Simulation summary

[GGA-PBE] SiTe₂ [I4̄2d], (110) slab, 20.0 Å slab (remark: doubtful: it includes the strain energy of another functional's geometry): surface formation energy = 0.36 J/m2
[GGA-PBEsol] SiO2, (0001) film, about 7 Å thick, with Se for the outermost O: VBM depth below vacuum = 6.46 eV
[r²SCAN+D3(BJ)] HfSSe [C2/m]: average electron effective mass = 0.60 m0
[DFT-LDA] InGaSSe [R3m]: calculated energy gap = 0.56 eV
[PET-OMat-S (machine-learned potential)] CdMgZn₂S₂Se₂ [P2]: v_t (polycrystal) = 2.308 km/s, Debye temperature Θ_D from the average sound velocity = 266.5 K
[GGA-PBEsol] TaWMoP₃ [P3m1]: a = 3.231 Å, cell parameter along the c axis = 9.687 Å
[DFT-LDA] Ba₃W₂O₉ [R3̄c], Sr substitutional on Ba, 1/6 substitution: ΔE_sub = 0.22 eV
[GGA-PBEsol] NaBaP [P6̄2m], (101̄0) slab, 13.6 Å slab: calculated energy gap = 0.62 eV
[SevenNet-l3i5+D3(BJ) (machine-learned potential)] Cd₃ZnTe₄ [Cm]: volume per atom = 33.1 A^3/atom
[MACE-MPA-0+D3(BJ) (machine-learned potential)] ferroelectric LiNbO₃, (112̄0) slab, 7.8 Å slab: surface formation energy = 1.33 J/m2
[GGA-PBEsol] TiNbGe2 [Cmmm], (100) surface, 5.4 Å film: mean distance to the closest neighbouring atom = 2.620 Å, z_max − z_min of the slab's atomic positions = 3.824 Å, shortest interatomic distance d_min = 2.529 Å
[HSE06@PBE] MgZn2Te3 [P3m1], (11-20) surface, 4.4 Å film: calculated energy gap = 3.34 eV
[vdW-DF2] TiVO₄ [Cmmm]: DOS within ~0.2 eV of E_F = 0.501 states/eV per atom, degree of spin polarisation around E_F = 99.97 %, largest on-site spin moment = 0.947 Bohr magnetons
[HSE03] Mg₂Cd₃ZnTe₆ [P2]: calculated widest band gap in the vicinity of the Fermi level = 1.761 eV, calculated HOMO-LUMO gap = 1.761 eV
[TPSS] GaAl₄Sb₅ [Imm2]: calculated energy gap = 1.06 eV [experiment: Al0.8Ga0.2Sb (alloy, F-43m): band gap = 1.49 eV (300 K, cast ingot, p-type 8.6e17 to 2.8e18 cm-3, optical)]
[PBE+D3(BJ)] Sn₃ZnO₄ [Pmm2]: hole eff. mass (directional harmonic avg.) = 0.678 m0, polycrystalline shear modulus in the Voigt-Reuss-Hill approximation = 19.07 GPa, VRH-averaged elastic modulus E = 47.77 GPa, Poisson's ratio ν_H in the Hill approximation = 0.252